Compound  Space group  Case  Functional  Mean electron mass [electron masses]
Ge2CO6  C2  strained +1.5% in shear between [010] and [100]  r2SCAN  0.52